Calculated properties

trigonal molybdenum carbide Mo₂C in P3̄m1, no. 164 was studied in DFT-HSE06, where its lowest q = 0 optical phonon frequency ν_opt (minus sign if imaginary) equals 209.6 cm^-1.

tetragonal Zr₃GeO₈ in I4̄2m, no. 121 (biaxial ε∥ = -2%, (110) plane) was studied in DFT-r2SCAN, where its lowest q = 0 optical phonon frequency ν_opt (minus sign if imaginary) equals 128.0 cm^-1, its direction-averaged optical dielectric constant equals 4.789 and its static refractive index n(0) averaged over directions equals 2.188.

Ta4Mo in R-3m was studied in DFT-r2SCAN, where its lowest q = 0 optical phonon frequency ν_opt (minus sign if imaginary) equals 124.0 cm^-1.

rock-salt HfN in Fm3̄m, no. 225 (shear strain of +3.6% between the [001] and [110] directions) was studied in PET-OMAD-S (machine-learned potential), where its lowest q = 0 optical phonon frequency ν_opt (minus sign if imaginary) equals 505.3 cm^-1.